DFT results

An O atom (bonded to 1 In, 1 Ga and 1 Zn at 1.82 to 2.03 Å) in a-InGaZnO$_4$ (cooling rate 3 K/ps) (sample 2, generated by quenching, no defect introduced) was studied in r²SCAN with semicore states (remark: such values missed their lab check; a learned potential made the glass), where its oxygen-17 quadrupolar coupling C_Q equals 5.41 MHz.